DFT results

- In2Al3N3P2 in R3m, -3% uniaxial strain along [0001]: DFT (PBEsol) calculated band-gap energy 0.0 eV